- NaLi5Sn4 (R3m), r2SCAN structure: LAK + Boltzmann transport with a constant mean free path (remark: not checked against measurements) transverse orbital magnetoresistance ratio averaged over three axes for field times mean free path of 100 T nm 2.5 %, transverse orbital magnetoresistance ratio averaged over three axes for field times mean free path of 1000 T nm 58 %, relative resistivity change from orbital motion in a longitudinal magnetic field, averaged over three axes at Bℓ = 100 T nm 1.3 %, relative resistivity change from orbital motion in a longitudinal magnetic field, averaged over three axes at Bℓ = 1000 T nm 24 %
- L12 ZrIr3, r²SCAN geometry: LAK + Boltzmann transport with a constant mean free path (remark: not checked against measurements) transverse orbital magnetoresistance ratio averaged over three axes for field times mean free path of 100 T nm 0.76 %, transverse orbital magnetoresistance ratio averaged over three axes for field times mean free path of 1000 T nm 26 %, relative resistivity change from orbital motion in a longitudinal magnetic field, averaged over three axes at Bℓ = 100 T nm 0.36 %, relative resistivity change from orbital motion in a longitudinal magnetic field, averaged over three axes at Bℓ = 1000 T nm 7.0 %